Relaxed structures from a DFT study of interstitial C near the interface of Al2O3 on 4H-SiC(0001)

They can include metastable forms and reference structures, such as a clean host or a free molecule. Learned potentials proposed many of the starting structures, and made any amorphous part.

A periodic cell (Al50C76H4O81Si75, charge -1, net moment 1 μB), relaxed in r2SCAN:
286
Lattice="11.0974 0 0 -0.4268 11.0892 0 0.2194 0.2714 24.2736" pbc="T T T"
C 8.17 0.771 0.124
C 4.264 4.346 0.079
C 10.317 3.054 0.221
C 7.302 3.716 0.209
C 6.489 6.637 0.191
C 0.432 8.174 0.212
C 5.58 9.601 0.173
C 0.051 0.061 0.29
C 5.164 1.46 0.298
C 3.433 7.478 0.257
C 8.67 8.887 0.26
C 2.577 10.437 0.281
C 2.194 2.299 0.36
C 1.29 5.205 0.376
C 9.453 5.951 0.424
Si 4.73 6.093 0.635
Si 6.479 0.23 0.812
Si 8.596 2.498 0.796
Si 5.592 3.212 0.819
Si 6.878 8.378 0.79
Si 0.446 1.811 0.888
Si 7.716 5.426 0.895
Si 1.709 6.985 0.87
Si 3.924 9.182 0.9
Si 0.865 9.865 0.891
Si 8.996 10.658 0.856
Si 3.476 1.041 0.973
Si 2.635 4.016 0.991
Si 9.904 7.671 0.996
Si 10.701 4.716 1.055
C 4.658 5.747 2.433
C 6.478 0.263 2.733
C 8.596 2.505 2.729
C 5.608 3.137 2.729
C 6.942 8.48 2.709
C 3.44 1.067 2.816
C 0.47 1.774 2.779
C 2.557 3.959 2.84
C 7.702 5.455 2.777
C 1.766 6.952 2.77
C 9.866 7.686 2.848
C 3.866 9.3 2.763
C 0.911 9.899 2.783
C 9.041 10.666 2.754
C 10.705 4.726 2.884
Si 1.742 0.541 3.421
Si 9.867 1.293 3.4
Si 6.898 1.976 3.369
Si 3.889 2.774 3.432
Si 8.98 4.228 3.432
Si 6.012 4.853 3.353
Si 3.012 5.689 3.432
Si 8.125 7.193 3.421
Si 2.208 8.678 3.425
Si 10.298 9.423 3.424
Si 7.356 10.175 3.387
Si 4.319 10.967 3.416
Si 0.881 3.474 3.466
Si 0.061 6.467 3.462
C 4.752 6.657 3.53
Si 5.25 8.31 3.527
C 1.752 0.553 5.313
C 9.871 1.305 5.303
C 6.883 2.022 5.28
C 3.887 2.786 5.322
C 0.893 3.496 5.342
C 9.001 4.247 5.318
C 6.034 4.939 5.257
C 2.964 5.697 5.326
C 0.043 6.475 5.339
C 8.134 7.218 5.316
C 2.204 8.688 5.322
C 10.298 9.436 5.314
C 7.339 10.189 5.293
C 4.312 10.954 5.309
C 5.224 8.161 5.415
Si 4.745 6.297 5.599
Si 6.461 0.312 5.923
Si 3.457 1.071 5.938
Si 0.474 1.782 5.947
Si 8.575 2.525 5.929
Si 5.605 3.264 5.927
Si 10.712 4.741 5.946
Si 7.705 5.479 5.919
Si 9.854 7.708 5.934
Si 0.912 9.913 5.94
Si 9.025 10.677 5.933
Si 2.599 4.006 5.961
Si 1.758 6.955 5.953
Si 6.91 8.496 5.992
Si 3.89 9.25 5.993
C 4.752 6.25 7.745
C 6.446 0.308 7.814
C 3.458 1.059 7.826
C 0.481 1.786 7.834
C 8.572 2.529 7.822
C 5.607 3.276 7.814
C 2.612 4.007 7.841
C 10.715 4.746 7.832
C 7.73 5.497 7.805
C 1.759 6.964 7.838
C 9.866 7.718 7.817
C 0.908 9.917 7.831
C 9.014 10.672 7.822
C 6.896 8.461 7.863
C 3.876 9.212 7.871
Si 8.142 0.801 8.448
Si 5.173 1.555 8.435
Si 10.284 3.014 8.443
Si 4.335 4.543 8.408
Si 9.433 5.997 8.447
Si 6.434 6.717 8.436
Si 3.486 7.449 8.435
Si 10.725 11.146 8.45
Si 2.193 2.291 8.463
Si 7.307 3.79 8.453
Si 1.332 5.237 8.461
Si 0.479 8.187 8.461
Si 8.59 8.945 8.471
Si 5.599 9.678 8.484
Si 2.602 10.433 8.483
C 8.119 0.795 10.348
C 5.174 1.564 10.311
C 10.271 3 10.328
C 4.329 4.506 10.328
C 9.456 6.013 10.324
C 6.466 6.714 10.345
C 8.582 8.952 10.347
C 10.727 11.132 10.337
C 2.196 2.294 10.376
C 7.322 3.808 10.374
C 1.328 5.22 10.37
C 3.458 7.456 10.356
C 0.484 8.178 10.361
C 5.587 9.671 10.393
C 2.603 10.443 10.387
Si 0.474 1.778 10.918
Si 8.553 2.518 10.902
Si 5.618 3.287 10.918
Si 2.63 4.022 10.944
Si 10.693 4.742 10.948
Si 4.763 6.232 10.947
Si 8.998 10.67 10.924
Si 6.405 0.312 10.994
Si 3.485 1.082 10.975
Si 7.783 5.552 11.035
Si 1.758 6.933 10.968
Si 9.861 7.732 10.976
Si 6.874 8.429 11.009
Si 3.875 9.174 10.967
Si 0.903 9.898 10.969
H 0.497 1.73 12.394
H 4.725 6.198 12.442
O 10.591 4.681 12.535
O 6.184 0.378 12.632
O 8.432 2.46 12.568
O 5.611 3.215 12.598
O 2.78 4.036 12.633
O 1.833 6.884 12.639
O 9.751 7.9 12.635
O 6.911 8.288 12.611
O 3.751 9.266 12.627
O 0.877 9.703 12.619
O 9.07 10.75 12.561
O 3.632 1.173 12.656
O 8.012 5.699 12.675
Al 4.244 10.844 13.482
Al 4.025 2.93 13.558
Al 9.342 4.133 13.649
Al 8.117 7.432 13.563
Al 6.899 2.367 13.748
Al 2.007 8.5 13.679
Al 10.16 9.451 13.699
Al 9.563 1.068 13.758
Al 2.549 5.444 13.922
O 10.317 2.646 14.141
O 10.472 11.139 14.428
O 7.961 1.042 14.615
O 5.138 1.973 14.644
O 7.729 3.779 14.597
O 8.693 8.921 14.626
O 2.711 10.155 14.611
O 3.933 4.416 14.733
O 2.873 7.102 14.735
O 0.467 8.773 14.786
O 2.023 1.692 14.895
Al 1.089 11.066 14.874
O 1.263 4.569 14.96
O 9.755 5.254 15.044
Al 0.699 2.821 15.056
O 5.147 10.476 15.141
O 7.611 6.831 15.242
Al 7.937 5.147 15.725
Al 6.683 11.191 15.783
Al 0.13 5.507 15.974
Al 3.819 9.624 16.068
Al 4.732 1.389 16.246
Al 8.138 8.391 16.224
Al 4.435 4.41 16.419
Al 2.835 7.173 16.491
O 10.945 2.402 16.633
O 0.969 6.901 16.632
Al 0.365 8.628 16.61
O 0.579 10.681 16.621
O 6.224 4.396 16.766
O 4.53 8.008 16.821
O 6.391 1.389 16.897
O 2.312 8.892 16.862
O 7.358 10.02 16.9
O 3.463 11.131 17.026
O 4.044 2.789 17.134
O 9.694 8.463 17.155
O 8.881 5.07 17.311
O 3.246 5.545 17.27
Al 0.223 0.952 17.554
O 0.336 4.712 17.631
Al 6.837 2.955 17.693
Al 10.025 3.578 17.749
O 7.285 7.448 17.717
Al 1.914 10.456 17.859
O 8.516 2.633 18.086
Al 5.62 7.775 18.207
O 1.835 1.116 18.367
Al 1.867 5.175 18.411
Al 8.641 6.481 18.355
O 9.645 11.234 18.535
Al 3.275 2.122 18.576
O 0.573 9.068 18.614
Al 7.114 10.311 18.684
O 5.534 9.481 18.882
Al 9.894 9.074 18.986
O 10.617 2.626 19.232
O 2.369 3.563 19.2
O 4.603 1.18 19.449
Al 9.137 1.467 19.399
O 6.149 3.454 19.359
O 9.825 7.233 19.415
O 2.673 10.02 19.366
O 7.36 0.81 19.549
O 5.354 6.451 19.509
O 8.177 9.295 19.607
O 1.678 6.439 19.678
Al 4.298 10.465 19.669
O 8.135 5.5 19.753
Al 1.773 8.414 19.826
Al 6.474 5.111 19.94
Al 1.002 2.832 20.105
Al 5.908 2.033 20.449
O 3.388 8.132 20.574
Al 9.435 6.274 20.916
O 10.199 9.707 20.926
O 1.494 1.348 21.017
Al 4.417 6.886 21.059
O 9.602 1.163 21.201
O 0.672 4.173 21.183
Al 1.498 5.805 21.427
Al 8.519 9.184 21.407
O 4.514 10.326 21.43
Al 11.136 0.259 21.487
O 1.359 9.056 21.515
O 4.385 2.514 21.577
O 3.408 5.456 21.576
O 11.016 6.83 21.733
O 8.289 7.396 21.687
O 7.188 2.33 21.789
O 6.457 5.146 21.769
O 5.729 7.872 21.837
O 9.247 4.678 22.009
Al 3.018 9.329 22.027
O 7.266 10.353 21.963
Al 2.947 1.406 22.119
Al 8.248 0.937 22.388
Al 7.649 3.949 22.521
Al 6.898 6.785 22.548
Al 0 8.497 22.548
Al 5.75 9.587 22.486
Al 3.892 4.013 22.574
Al 10.842 4.191 22.739
O 2.736 10.935 23.022
O 0.394 0.343 23.136
O 2.546 2.784 23.148
O 3.517 8.043 23.101
O 9.372 9.136 23.111
O 1.228 5.248 23.215
H 5.353 1.698 23.479
H 9.728 6.277 23.611

A periodic cell (Al50C76H4O81Si75, charge +2), relaxed in r2SCAN:
286
Lattice="11.0974 0 0 -0.4268 11.0892 0 0.2194 0.2714 24.2736" pbc="T T T"
C 8.169 0.79 0.117
C 0.363 8.277 0.134
C 10.312 3.065 0.195
C 7.309 3.744 0.212
C 4.287 4.435 0.165
C 1.285 5.207 0.204
C 6.483 6.651 0.239
C 5.568 9.63 0.181
C 0.042 0.093 0.301
C 5.168 1.517 0.321
Si 1.669 7.04 0.347
C 8.636 8.918 0.261
C 2.579 10.476 0.291
C 2.21 2.338 0.378
C 9.454 5.988 0.413
C 3.442 7.502 0.389
Si 6.483 0.27 0.801
Si 8.596 2.511 0.781
Si 5.611 3.267 0.844
Si 4.756 6.164 0.771
Si 6.87 8.399 0.799
Si 0.451 1.843 0.873
Si 7.73 5.444 0.898
Si 3.918 9.231 0.912
Si 0.867 9.914 0.88
Si 8.986 10.682 0.859
Si 3.487 1.078 0.989
Si 2.641 4.072 0.965
Si 10.696 4.735 0.984
Si 9.876 7.712 0.963
C 1.224 6.796 2.287
C 6.486 0.305 2.726
C 8.594 2.505 2.719
C 4.791 6.225 2.721
C 6.894 8.451 2.722
C 3.477 1.062 2.835
C 0.494 1.81 2.774
C 5.606 3.27 2.756
C 2.616 4.051 2.834
C 10.686 4.682 2.841
C 7.747 5.468 2.79
C 9.824 7.733 2.83
C 3.941 9.246 2.79
C 0.925 9.92 2.787
C 9.031 10.666 2.762
C 2.161 7.107 3.076
Si 1.754 0.582 3.432
Si 9.871 1.302 3.404
Si 6.897 2.027 3.377
Si 3.92 2.784 3.442
Si 8.972 4.197 3.434
Si 6.061 4.978 3.409
Si 8.117 7.212 3.422
Si 5.207 7.961 3.395
Si 10.298 9.449 3.444
Si 7.325 10.17 3.394
Si 4.382 10.954 3.435
Si 0.912 3.509 3.472
Si 3.246 5.637 3.546
Si -0.204 6.393 3.487
Si 2.291 8.921 3.541
C 1.766 0.565 5.317
C 9.878 1.306 5.301
C 6.892 2.035 5.283
C 3.909 2.782 5.323
C 0.923 3.516 5.341
C 9.018 4.246 5.318
C 6.037 4.998 5.302
C 0.062 6.473 5.314
C 8.162 7.215 5.309
C 5.185 7.954 5.296
C 10.309 9.444 5.322
C 7.319 10.167 5.291
C 4.342 10.918 5.316
C 3.079 5.726 5.375
C 2.208 8.726 5.371
Si 6.476 0.314 5.941
Si 8.589 2.523 5.947
Si 5.624 3.271 5.942
Si 7.743 5.488 5.948
Si 6.892 8.452 5.948
Si 9.018 10.673 5.942
Si 3.479 1.054 5.95
Si 0.483 1.789 5.958
Si 2.628 3.991 5.985
Si 10.726 4.732 5.968
Si 4.791 6.237 5.979
Si 1.776 6.971 5.962
Si 9.866 7.724 5.953
Si 3.935 9.199 5.978
Si 0.903 9.946 5.982
C 6.461 0.306 7.817
C 3.477 1.053 7.824
C 0.493 1.786 7.834
C 8.585 2.528 7.827
C 5.623 3.277 7.82
C 2.629 4.005 7.849
C 10.731 4.746 7.836
C 7.75 5.495 7.82
C 4.768 6.234 7.845
C 1.77 6.959 7.832
C 9.879 7.714 7.816
C 6.886 8.446 7.827
C 3.909 9.188 7.85
C 0.919 9.919 7.845
C 9.02 10.67 7.819
Si 5.191 1.549 8.45
Si 8.154 0.8 8.464
Si 2.203 2.28 8.477
Si 10.295 3.01 8.46
Si 7.325 3.785 8.477
Si 4.343 4.502 8.471
Si 1.342 5.231 8.482
Si 9.451 5.995 8.466
Si 6.479 6.72 8.488
Si 3.48 7.46 8.483
Si 0.485 8.188 8.475
Si 8.591 8.944 8.464
Si 5.617 9.675 8.493
Si 2.624 10.426 8.484
Si 10.731 11.147 8.467
C 5.188 1.56 10.315
C 10.283 2.997 10.335
C 9.468 6.01 10.33
C 8.586 8.948 10.334
C 10.738 11.128 10.342
C 8.132 0.792 10.352
C 2.21 2.287 10.375
C 7.332 3.806 10.384
C 4.34 4.498 10.355
C 1.341 5.215 10.375
C 6.479 6.712 10.365
C 3.466 7.452 10.372
C 0.494 8.171 10.358
C 5.6 9.665 10.388
C 2.622 10.432 10.378
Si 0.487 1.773 10.931
Si 8.564 2.514 10.918
Si 5.632 3.276 10.947
Si 9.008 10.666 10.934
Si 6.418 0.306 11.004
Si 3.5 1.074 10.981
Si 2.635 4.012 10.968
Si 10.702 4.738 10.962
Si 4.776 6.228 10.974
Si 1.761 6.928 10.987
Si 9.869 7.73 10.982
Si 6.887 8.433 11.023
Si 3.891 9.175 10.985
Si 0.917 9.89 10.975
Si 7.798 5.547 11.056
H 0.523 1.728 12.403
O 10.597 4.685 12.543
H 4.741 6.203 12.464
O 6.193 0.361 12.632
O 8.436 2.459 12.573
O 5.613 3.206 12.612
O 2.778 4.024 12.643
O 1.837 6.877 12.645
O 9.757 7.903 12.63
O 6.92 8.295 12.618
O 3.771 9.266 12.632
O 0.895 9.682 12.614
O 9.08 10.745 12.564
O 3.641 1.16 12.654
O 8.018 5.703 12.684
Al 4.255 10.841 13.492
Al 4.013 2.91 13.584
Al 8.126 7.436 13.573
Al 9.357 4.125 13.666
Al 2.001 8.489 13.699
Al 10.18 9.444 13.71
Al 9.582 1.058 13.772
Al 6.91 2.369 13.766
Al 2.559 5.437 13.94
O 10.337 2.639 14.128
O 10.511 11.136 14.414
O 7.977 1.036 14.617
O 5.157 1.961 14.645
O 7.743 3.774 14.605
O 8.702 8.925 14.626
O 2.711 10.159 14.614
O 3.942 4.408 14.734
O 2.879 7.099 14.738
O 0.463 8.735 14.786
O 2.068 1.726 14.875
Al 1.117 11.106 14.893
Al 0.717 2.826 15.047
O 1.27 4.573 14.962
O 9.76 5.252 15.053
O 7.618 6.831 15.245
O 5.146 10.488 15.155
Al 7.938 5.146 15.731
Al 6.701 11.179 15.778
Al 0.135 5.507 15.973
Al 3.816 9.625 16.073
Al 4.761 1.367 16.244
Al 8.145 8.381 16.217
Al 4.456 4.402 16.414
Al 2.847 7.169 16.493
O 10.959 2.377 16.608
Al 0.376 8.612 16.601
O 0.596 10.707 16.629
O 0.984 6.884 16.66
O 6.244 4.4 16.763
O 4.533 8.019 16.823
O 6.416 1.374 16.906
O 2.304 8.888 16.853
O 7.358 10.004 16.903
O 3.471 11.131 17.049
O 4.082 2.775 17.129
O 9.702 8.448 17.147
O 8.885 5.052 17.32
O 3.271 5.54 17.265
Al 0.23 0.964 17.594
O 0.339 4.685 17.623
Al 6.858 2.954 17.676
Al 10.037 3.552 17.718
O 7.3 7.439 17.72
Al 1.916 10.441 17.865
O 8.532 2.616 18.099
Al 5.639 7.78 18.182
O 1.853 1.102 18.42
Al 1.876 5.159 18.372
Al 8.656 6.471 18.353
O 9.649 11.173 18.544
Al 3.307 2.108 18.558
O 0.562 9.083 18.625
Al 7.105 10.314 18.674
Al 9.872 9.095 18.936
O 5.544 9.464 18.911
O 10.672 2.517 19.158
O 2.405 3.555 19.18
O 6.165 3.451 19.349
O 2.715 9.935 19.337
Al 9.15 1.438 19.385
O 9.804 7.261 19.434
O 4.604 1.167 19.49
O 5.369 6.463 19.508
O 7.362 0.807 19.568
O 1.668 6.42 19.645
O 8.17 9.308 19.609
Al 4.303 10.458 19.666
O 8.139 5.503 19.766
Al 1.752 8.403 19.818
Al 6.48 5.105 19.922
Al 1.043 2.781 20.041
Al 5.947 2.03 20.43
O 3.303 8.054 20.679
Al 9.402 6.3 20.922
Al 4.399 6.823 21.003
O 10.172 9.697 20.994
O 1.529 1.353 21.057
O 0.607 4.137 21.08
O 9.626 1.172 21.2
Al 1.466 5.757 21.347
Al 8.47 9.189 21.387
O 4.47 10.266 21.445
Al 11.164 0.268 21.49
O 1.333 9.149 21.491
O 4.449 2.528 21.605
O 3.41 5.414 21.564
O 11.013 6.857 21.74
O 8.2 7.403 21.69
O 7.208 2.342 21.795
O 6.416 5.143 21.776
O 9.226 4.694 22.018
O 5.565 7.847 21.986
Al 2.985 9.282 22.034
O 7.238 10.375 21.954
Al 3.014 1.413 22.112
Al 8.262 0.951 22.369
Al -0.085 8.594 22.434
Al 7.638 3.961 22.51
Al 5.746 9.615 22.486
Al 3.959 4.037 22.587
Al 10.811 4.105 22.649
Al 6.826 6.779 22.576
O 1.224 5.094 23.101
O 9.289 9.142 23.119
O 2.767 10.929 23.051
O 0.374 0.328 23.153
O 2.645 2.782 23.183
O 3.122 7.881 23.229
H 5.362 1.782 23.5
H 9.723 6.303 23.599

A periodic cell (Al50C76H4O81Si75, charge +1, net moment 1 μB), relaxed in r2SCAN:
286
Lattice="11.0974 0 0 -0.4268 11.0892 0 0.2194 0.2714 24.2736" pbc="T T T"
C 8.153 0.769 0.121
C 0.377 8.224 0.128
C 10.294 3.029 0.188
C 7.299 3.728 0.211
C 4.276 4.42 0.17
C 1.253 5.142 0.189
C 6.469 6.644 0.219
C 5.546 9.603 0.186
C 0.039 0.064 0.308
C 5.157 1.499 0.323
C 3.393 7.481 0.296
C 8.634 8.906 0.256
C 2.569 10.458 0.293
C 2.202 2.314 0.383
C 9.441 5.968 0.408
Si 1.607 6.926 0.519
Si 6.464 0.243 0.805
Si 8.582 2.491 0.782
Si 5.599 3.252 0.844
Si 4.739 6.162 0.765
Si 6.859 8.389 0.794
Si 0.444 1.819 0.879
Si 7.717 5.433 0.893
Si 3.886 9.189 0.918
Si 0.865 9.873 0.885
Si 8.978 10.667 0.862
Si 3.477 1.055 0.993
Si 2.627 4.048 0.972
Si 10.677 4.701 0.979
Si 9.868 7.696 0.961
C 1.24 6.759 2.32
C 6.475 0.296 2.729
C 8.588 2.501 2.721
C 4.835 6.206 2.71
C 6.877 8.449 2.72
C 3.469 1.054 2.839
C 0.491 1.809 2.779
C 5.605 3.258 2.756
C 2.624 4.052 2.836
C 10.682 4.685 2.836
C 7.752 5.46 2.785
C 9.779 7.742 2.827
C 3.916 9.233 2.8
C 0.915 9.902 2.797
C 9.022 10.668 2.764
C 2.216 7.111 3.13
Si 1.746 0.568 3.432
Si 9.867 1.302 3.402
Si 6.891 2.019 3.375
Si 3.915 2.782 3.438
Si 8.977 4.199 3.427
Si 6.071 4.971 3.398
Si -0.194 6.433 3.442
Si 8.1 7.213 3.415
Si 5.194 7.954 3.386
Si 10.285 9.443 3.44
Si 7.316 10.164 3.391
Si 4.369 10.938 3.435
Si 0.914 3.521 3.464
Si 3.27 5.665 3.514
Si 2.265 8.879 3.585
C 1.761 0.571 5.321
C 9.875 1.309 5.302
C 6.891 2.036 5.284
C 3.907 2.784 5.323
C 0.922 3.523 5.338
C 9.017 4.249 5.316
C 6.037 4.998 5.298
C 0.061 6.486 5.295
C 8.155 7.216 5.308
C 5.178 7.957 5.297
C 10.306 9.448 5.324
C 7.316 10.168 5.292
C 4.341 10.921 5.32
C 3.083 5.729 5.367
C 2.208 8.756 5.42
Si 6.473 0.316 5.938
Si 3.476 1.057 5.947
Si 8.588 2.528 5.942
Si 5.622 3.274 5.936
Si 7.741 5.49 5.941
Si 1.778 6.983 5.944
Si 9.866 7.724 5.942
Si 6.885 8.451 5.944
Si 9.016 10.675 5.939
Si 0.481 1.797 5.953
Si 2.629 4.001 5.974
Si 10.728 4.748 5.951
Si 4.787 6.238 5.971
Si 3.931 9.208 5.988
Si 0.9 9.956 5.994
C 6.46 0.31 7.819
C 3.475 1.056 7.826
C 0.49 1.792 7.834
C 8.584 2.533 7.827
C 5.622 3.281 7.82
C 2.627 4.01 7.846
C 10.73 4.753 7.829
C 7.748 5.499 7.819
C 4.768 6.237 7.845
C 1.769 6.963 7.829
C 9.877 7.718 7.813
C 6.884 8.45 7.828
C 9.018 10.675 7.821
C 3.913 9.194 7.862
C 0.911 9.929 7.858
Si 5.189 1.552 8.447
Si 8.152 0.805 8.461
Si 2.201 2.286 8.472
Si 10.294 3.018 8.454
Si 7.324 3.79 8.473
Si 4.341 4.506 8.465
Si 1.341 5.238 8.475
Si 9.451 6 8.461
Si 6.478 6.723 8.485
Si 3.478 7.463 8.48
Si 0.484 8.191 8.471
Si 8.591 8.947 8.46
Si 5.618 9.679 8.497
Si 2.622 10.43 8.486
Si 10.727 11.154 8.47
C 5.187 1.565 10.315
C 10.282 3.004 10.333
C 9.467 6.015 10.328
C 8.586 8.951 10.335
C 10.735 11.135 10.347
C 8.13 0.797 10.352
C 2.208 2.292 10.375
C 7.331 3.811 10.383
C 4.338 4.502 10.354
C 1.339 5.22 10.374
C 6.479 6.716 10.366
C 3.465 7.456 10.374
C 0.493 8.175 10.36
C 5.601 9.67 10.395
C 2.62 10.438 10.383
Si 0.485 1.78 10.929
Si 8.563 2.519 10.915
Si 5.631 3.281 10.943
Si 9.005 10.671 10.934
Si 6.418 0.312 11.005
Si 3.498 1.08 10.981
Si 2.633 4.017 10.965
Si 10.702 4.744 10.959
Si 4.774 6.232 10.972
Si 1.76 6.932 10.986
Si 9.868 7.734 10.981
Si 6.887 8.436 11.024
Si 3.89 9.179 10.986
Si 0.915 9.895 10.976
Si 7.799 5.551 11.053
H 0.521 1.739 12.402
O 10.597 4.691 12.541
H 4.741 6.205 12.462
O 6.193 0.371 12.635
O 8.434 2.461 12.572
O 5.614 3.213 12.61
O 2.777 4.03 12.642
O 1.836 6.881 12.647
O 9.757 7.906 12.632
O 6.922 8.295 12.621
O 3.771 9.273 12.636
O 0.892 9.685 12.617
O 9.075 10.747 12.566
O 3.64 1.168 12.655
O 8.021 5.704 12.684
Al 4.254 10.849 13.495
Al 4.017 2.92 13.579
Al 8.128 7.437 13.575
Al 9.356 4.133 13.663
Al 2.001 8.497 13.702
Al 10.178 9.448 13.713
Al 9.58 1.062 13.77
Al 6.91 2.369 13.763
Al 2.556 5.444 13.939
O 10.335 2.645 14.122
O 10.505 11.141 14.416
O 7.977 1.039 14.619
O 5.156 1.968 14.642
O 7.743 3.777 14.603
O 8.704 8.923 14.63
O 2.711 10.164 14.618
O 3.944 4.417 14.731
O 2.876 7.106 14.74
O 0.466 8.752 14.796
O 2.059 1.725 14.878
Al 1.11 11.104 14.902
Al 0.713 2.828 15.046
O 1.269 4.576 14.964
O 9.762 5.254 15.054
O 7.619 6.83 15.246
O 5.146 10.495 15.16
Al 7.938 5.145 15.734
Al 6.704 11.185 15.787
Al 0.136 5.507 15.982
Al 3.817 9.631 16.08
Al 4.763 1.374 16.241
Al 8.144 8.383 16.225
Al 4.458 4.411 16.413
Al 2.845 7.175 16.497
O 10.947 2.385 16.602
Al 0.374 8.618 16.617
O 0.588 10.718 16.639
O 0.983 6.889 16.657
O 6.247 4.402 16.763
O 4.53 8.018 16.824
O 6.418 1.384 16.903
O 2.307 8.897 16.863
O 7.363 10.006 16.905
O 3.466 11.143 17.043
O 4.084 2.784 17.121
O 9.7 8.448 17.154
O 8.89 5.057 17.32
O 3.268 5.544 17.261
Al 0.217 0.982 17.608
O 0.345 4.686 17.632
Al 6.856 2.957 17.689
Al 10.036 3.556 17.723
O 7.291 7.44 17.721
Al 1.911 10.46 17.867
O 8.531 2.625 18.11
Al 5.627 7.772 18.199
O 1.85 1.13 18.413
Al 1.885 5.163 18.385
Al 8.649 6.473 18.358
O 9.644 11.166 18.545
Al 3.318 2.118 18.556
O 0.569 9.073 18.623
Al 7.112 10.299 18.685
O 5.538 9.469 18.894
Al 9.881 9.083 18.959
O 10.68 2.493 19.14
O 2.418 3.56 19.182
Al 9.143 1.427 19.391
O 6.162 3.45 19.354
O 9.819 7.241 19.428
O 2.689 9.997 19.355
O 4.614 1.179 19.471
O 5.353 6.447 19.505
O 7.368 0.796 19.561
O 8.173 9.287 19.62
O 1.686 6.424 19.655
Al 4.303 10.464 19.665
O 8.131 5.504 19.764
Al 1.775 8.41 19.818
Al 6.471 5.107 19.932
Al 1.053 2.763 20.025
Al 5.931 2.032 20.442
O 3.368 8.114 20.606
Al 9.427 6.272 20.917
Al 4.414 6.868 21.037
O 10.188 9.685 20.986
O 1.525 1.342 21.054
O 0.599 4.12 21.051
O 9.62 1.164 21.204
Al 1.461 5.74 21.353
Al 8.478 9.174 21.405
O 4.493 10.323 21.434
Al 11.155 0.259 21.502
O 1.358 9.097 21.5
O 4.431 2.541 21.596
O 3.406 5.451 21.589
O 11.027 6.827 21.736
O 8.278 7.379 21.717
O 7.198 2.325 21.795
O 6.43 5.136 21.778
O 5.71 7.868 21.851
O 9.229 4.658 22.003
Al 3.014 9.323 22.022
O 7.237 10.357 21.964
Al 3.005 1.414 22.118
Al 8.249 0.93 22.376
Al -0.061 8.555 22.448
Al 7.636 3.944 22.513
Al 5.728 9.589 22.486
Al 3.941 4.048 22.598
Al 10.809 4.06 22.637
Al 6.87 6.775 22.56
O 2.756 10.939 23.049
O 1.213 5.038 23.084
O 3.517 8.043 23.129
O 9.307 9.161 23.117
O 0.383 0.338 23.158
O 2.639 2.776 23.189
H 5.35 1.763 23.502
H 9.719 6.285 23.594
